DFT results

CaSeO3 (P21/c) / r2SCAN / first-neighbor distance r(Se–O): 1.69 Å / first-neighbor distance r(Ca–O): 2.37 Å
Lu2O6S (C2/c) / r2SCAN / first-neighbor distance r(S–O): 1.46 Å / first-neighbor distance r(Lu–O): 2.20 Å
Ba3Cu2PuO9 (C2/m) / r2SCAN / first-neighbor distance r(Cu–O): 1.95 Å / first-neighbor distance r(Pu–O): 1.96 Å / first-neighbor distance r(Ba–O): 2.70 Å
Rh2In5 (C2/m) / r2SCAN / first-neighbor distance r(Rh–In): 2.67 Å
SrCs5Br6 (C2/m) / r2SCAN+rVV10 / first-neighbor distance r(Sr–Br): 3.10 Å / first-neighbor distance r(Cs–Br): 3.59 Å
AuBaSe3 (P21/m) / r2SCAN+rVV10 / dNN(Se–Se): 2.39 Å / first-neighbor distance r(Au–Se): 2.46 Å / first-neighbor distance r(Ba–Se): 3.28 Å
Pt6TiMg (P4/mmm) / r2SCAN / dNN(Pt–Pt): 2.74 Å / first-neighbor distance r(Ti–Pt): 2.74 Å / first-neighbor distance r(Mg–Pt): 2.78 Å
PdSr8Ge2 (C2/m) / r2SCAN / first-neighbor distance r(Sr–Ge): 3.16 Å / first-neighbor distance r(Sr–Pd): 3.24 Å
Sn4AuBa (Cmcm) / r2SCAN / first-neighbor distance r(Au–Sn): 2.81 Å / dNN(Sn–Sn): 3.19 Å / first-neighbor distance r(Ba–Sn): 3.53 Å
BeKAs (Pnma) / r2SCAN / first-neighbor distance r(Be–As): 2.20 Å / first-neighbor distance r(K–Be): 3.27 Å
CuAu-ordered GaInSb2 (P-4m2) / r2SCAN+rVV10 / first-neighbor distance r(Ga–Sb): 2.67 Å / first-neighbor distance r(In–Sb): 2.80 Å
Li5VO4 (P-1) / r2SCAN+U / first-neighbor distance r(Li–O): 1.84 Å / first-neighbor distance r(V–O): 2.01 Å
BaAl5 (P6/mmm) / r2SCAN / dNN(Al–Al): 2.75 Å / first-neighbor distance r(Ba–Al): 3.41 Å
W4NbSi10 (I4/mmm) / r2SCAN / dNN(Si–Si): 2.58 Å / first-neighbor distance r(W–Si): 2.60 Å / first-neighbor distance r(Nb–Si): 2.66 Å
Rb2U3O8(IO3)4 (P-1) / r2SCAN / first-neighbor distance r(I–O): 1.79 Å / first-neighbor distance r(U–O): 1.80 Å / first-neighbor distance r(Rb–O): 2.83 Å
SnCu3Fr2F12 (R-3m) / r2SCAN+U / first-neighbor distance r(Cu–F): 1.90 Å / first-neighbor distance r(Sn–F): 1.98 Å / first-neighbor distance r(Fr–F): 3.16 Å